1. CrB-type ScSi (space group Cmcm, no. 63), neutral Sc vacancy defect, μ_Sc at the Sc-rich limit: r²SCAN E_form 3.4 eV
2. α-WLa₂O₆, neutral La vacancy defect, under La-rich growth conditions, 2a site at x = 0, y = 0.04, z = 0: r²SCAN E_form 11.7 eV